| crystal | system | theory | remark | interaction energy at a separation of 2 Å [eV] | interaction energy at a separation of 2.2 Å [eV] | interaction energy at a separation of 2.4 Å [eV] | interaction energy at a separation of 2.6 Å [eV] |
|---|---|---|---|---|---|---|---|
| In–Tl pair (neutral atoms, isolated) | lowest-energy electronic solution found, vs. two non-interacting atoms | scalar-relativistic PBE0 | not checked against measurements; lacks spin-orbit coupling, which matters here | 3.925 | 0.924 | -0.382 | -0.889 |